Mg2VNi3Sb3 in I-4m2
functional: PBE
formation energy: -0.34 eV/atom

RbSbTeO6 in Imma
functional: r²SCAN
formation energy: -1.52 eV/atom

RaBaTe2 in P4/mmm
functional: HSEsol
formation energy: -1.84 eV/atom

intermetallic La2GaSn2 in Pmc2_1
functional: r²SCAN
formation energy: -0.78 eV/atom

CuIn2TiO6 in P1
functional: r²SCAN+U
formation energy: -2.04 eV/atom

thallium yttrium selenide TlYSe2 in R-3m
functional: r²SCAN
formation energy: -1.60 eV/atom

UPS in P4/nmm
functional: PBE
formation energy: -1.18 eV/atom

Fe2SrAsP in I4mm
functional: r²SCAN
formation energy: -0.71 eV/atom

BaCO3 in Pmmn
functional: r²SCAN
formation energy: -2.40 eV/atom
lab value: BaCO3 (witherite, Pnma): formation enthalpy = -1219 kJ/mol (298 K)

zirconium beryllium arsenide Zr3Be4As in R-3m
functional: r²SCAN+rVV10
formation energy: -0.52 eV/atom

rubidium manganese selenide RbMnSe2 in I-4m2
functional: r²SCAN+rVV10
formation energy: -0.97 eV/atom

potassium nickel chloride K2NiCl5 in P4/mmm
functional: r²SCAN+U+rVV10
formation energy: -1.46 eV/atom

barium calcium chloride BaCaCl4 in P2_1/c
functional: r²SCAN+rVV10
formation energy: -2.89 eV/atom

Zr3ON3Br in Cmcm
functional: r²SCAN+rVV10
formation energy: -2.19 eV/atom

barium titanium telluride BaTiTe3 in Pnma
functional: r²SCAN+rVV10
formation energy: -1.30 eV/atom

hafnium niobium telluride HfNbTe in P4/nmm
functional: r²SCAN+rVV10
formation energy: -0.55 eV/atom

Ni2NaTeO6 in C2
functional: r²SCAN+rVV10
formation energy: -1.32 eV/atom

BaAuC3N3 in P4/nmm
functional: r²SCAN
formation energy: -0.21 eV/atom

lithium neodymium selenide LiNdSe2 in I4_1/amd
functional: r²SCAN+rVV10
formation energy: -1.90 eV/atom

U4BC3 in C2/m
functional: r²SCAN
formation energy: -0.17 eV/atom

magnesium aluminum sulfide MgAl2S4 in R3m
functional: r²SCAN+rVV10
formation energy: -1.23 eV/atom

strontium ruthenium boride SrRu2B2 in Fddd
functional: PBE
formation energy: -0.28 eV/atom

Mn4RbAsSe3 in Cmcm
functional: r²SCAN+rVV10
formation energy: -0.88 eV/atom

CuPSe in C2/c
functional: r²SCANh
formation energy: -0.20 eV/atom